Calculations on the metathesis reaction Co(CH2CHCH2)(CO)3 + Al(CH3)3 → Co(CH3)(CO)3 + Al(CH2CHCH2)(CH3)2 in the gas phase with ωB97X-D3(BJ) yield a first reactant's reacting Co–C bond length of 1.99 Å, a Mayer bond order of the first reactant's reacting cobalt–carbon bond of 1.93, a Hirshfeld partial charge on the Co atom of the first reactant of -0.02 e, a d(Al–C) of the reacting bond in the second reactant of 1.96 Å, a Mayer bond order in reactant 2 of the Al–C bond involved in the reaction of 1.05 and a charge on the aluminum centre in the second reactant by Hirshfeld partitioning of 0.59 e.
With ωB97X-D3(BJ), we obtain for the transition state of the gas-phase reaction CoCp(CO)2 + Si(OCH3)(OSiH3)3 → Co(CH3O)(CO)2 + Si(OSiH3)3(cyclo[CHCHCHCHCH]) (singlet path, step 2 of 2; second reactant: a molecular model of a methoxy group; surface modeled: silica) a r_Co–C (bond cleaved in the reaction) of 2.22 Å, a Mayer bond order of the Co–C bond broken in the reaction of 0.52, a r_Si–O (bond cleaved in the reaction) of 2.36 Å, a Mayer bond order of the Si–O bond broken in the reaction of 0.22, a d(Co–O) for the bond formed by the reaction of 1.87 Å and a cobalt-oxygen bond order from Mayer analysis for the bond that the reaction forms of 0.52.